Within r2SCAN+rVV10, Cs$_4$S$_2$H$_2$Se (I4/mmm) is found to have an atomic volume of 33 Å3/atom.
NbKBr$_6$ (F$\bar{4}$3m) was studied in r2SCAN+rVV10, where its atomic volume equals 35 Å3/atom.
SnCa$_3$I$_8$ (R$\bar{3}$m) was studied in r2SCAN+rVV10, where its atomic volume equals 41 Å3/atom.
BaPtAs$_2$O$_8$ (C2/m) was studied in r2SCAN meta-GGA, where its atomic volume equals 15 Å3/atom.
TaAuF$_6$ (R$\bar{3}$) was studied in r2SCAN meta-GGA, where its atomic volume equals 16 Å3/atom.
Within r2SCAN+U, CuMn$_2$P$_3$O$_{12}$ (P$\bar{1}$) is found to have an atomic volume of 12 Å3/atom.
La$_5$LiTe$_8$ (I$\bar{4}$) was studied in r2SCAN+rVV10, where its atomic volume equals 32 Å3/atom.
AgSrBa$_2$ (P2$_1$2$_1$2$_1$) was studied in r2SCAN meta-GGA, where its atomic volume equals 48 Å3/atom.
Within r2SCAN meta-GGA, Al$_3$Pd$_2$Ir (P4/mmm) is found to have an atomic volume of 14 Å3/atom.
Ga$_2$CuSc (Cmcm) was studied in r2SCAN meta-GGA, where its atomic volume equals 16 Å3/atom.
Within r2SCAN+rVV10, La$_8$As$_3$Se$_5$ (R$\bar{3}$m) is found to have an atomic volume of 29 Å3/atom.
SnCrAgS$_3$ (Cmcm) was studied in r2SCAN meta-GGA, where its atomic volume equals 21 Å3/atom.
InNa$_2$RbBr$_6$ (R3) was studied in r2SCAN+rVV10, where its atomic volume equals 32 Å3/atom.
Sr2Ni3CuAs4 (P-4m2) was studied in r2SCAN meta-GGA, where its atomic volume equals 17 Å3/atom.
Within r2SCAN meta-GGA, Au$_2$Pd$_3$Ca (P6/mmm) is found to have an atomic volume of 19 Å3/atom.
Within r2SCAN meta-GGA, Zn$_2$Pd$_8$Hf (C2/m) is found to have an atomic volume of 15 Å3/atom.
Within r2SCAN meta-GGA, Rh$_3$Ti$_2$Zr$_3$ (Immm) is found to have an atomic volume of 17 Å3/atom.
Ga$_3$ZnRh$_4$Sr$_2$ (P$\bar{4}$m2) was studied in r2SCAN meta-GGA, where its atomic volume equals 19 Å3/atom.
IrLa$_2$Ge$_3$ (P6/mmm) was studied in r2SCAN meta-GGA, where its atomic volume equals 23 Å3/atom.
Within r2SCAN meta-GGA, RhNi$_2$Ca$_2$ (Immm) is found to have an atomic volume of 18 Å3/atom.
Rb$_7$O$_2$Cl$_3$ (I4/mmm) was studied in r2SCAN+rVV10, where its atomic volume equals 32 Å3/atom.
Within r2SCAN meta-GGA, ZnIrHf$_2$ (P2$_1$/m) is found to have an atomic volume of 18 Å3/atom.
Within r2SCAN meta-GGA, ZnAu$_2$Rh (P4/mmm) is found to have an atomic volume of 16 Å3/atom.
Within r2SCAN+U, MgCrSi4O10 (P4/ncc) is found to have an atomic volume of 12 Å3/atom.
Within r2SCAN meta-GGA, TiZr$_2$HfO (P4/mmm) is found to have an atomic volume of 17 Å3/atom.
Within r2SCAN+rVV10, GaSr$_2$SbTe$_5$ (Cmc2$_1$) is found to have an atomic volume of 33 Å3/atom.
Within r2SCAN+rVV10, InKCs$_2$As$_2$ (Ibam) is found to have an atomic volume of 36 Å3/atom.
Al$_3$Rh$_2$NiZr$_3$ (P$\bar{6}$2m) was studied in r2SCAN meta-GGA, where its atomic volume equals 17 Å3/atom.
Within r2SCAN meta-GGA, U$_2$CrLi$_3$S$_6$ (P$\bar{1}$) is found to have an atomic volume of 20 Å3/atom.
Within r2SCAN meta-GGA, Sn$_7$Rh$_3$ (Im$\bar{3}$m) is found to have an atomic volume of 21 Å3/atom.
Within r2SCAN+rVV10, SnIn$_4$Se$_8$ (R3m) is found to have an atomic volume of 27 Å3/atom.
Within r2SCAN meta-GGA, Pd$_6$LaSi$_4$ (P$\bar{6}$m2) is found to have an atomic volume of 16 Å3/atom.